Computed values

Ir (iridium) (Fm-3m), (11 9 -1) surface plane, unreconstructed, vicinal to (110)
functional: DFT-PBEsol
remark: not checked against measurements
work function φ: 5.05 eV